| Crystal | Case | Functional | Largest Cl-Si-Cl angle [degrees] |
|---|---|---|---|
| gaseous Si(tBu)Cl3⁻ | doublet, anion of: (tert-butyl)trichlorosilane | ωB97X-D3(BJ) | 152 |
| gaseous Si(CH2tBu)Cl3⁻ | doublet, anion of: trichloro(neopentyl)silane | ωB97X-D3(BJ) | 158 |